Computed values

Formula & Space group & Functional & net spin moment [μ_B/atom] \\
\hline
Tl$_2$SnSeS & R3m & r2SCAN+rVV10 & 0.00 \\
Zr6PtSb2 & P-62m & r2SCAN & 0.00 \\